First-principles data

HfW$_2$Mo$_3$N$_6$ in P-3m1, at 2 GPa by PBEsol -> change in cell volume -0.547 %
MoSe$_2$, ultrathin sheet, +0.5% uniaxial strain in its plane, at right angles to a shortest lattice vector by PBEsol -> lowest zone-center optical phonon frequency (negative if imaginary) 167.1 1/cm
CdS in R3m by PBEsol -> total energy with respect to the P63mc structure 0.09 meV atom⁻¹
Cd$_3$Pb$_2$SiCl$_{18}$, ultrathin sheet by r2SCAN -> heat of formation -1.1 eV atom⁻¹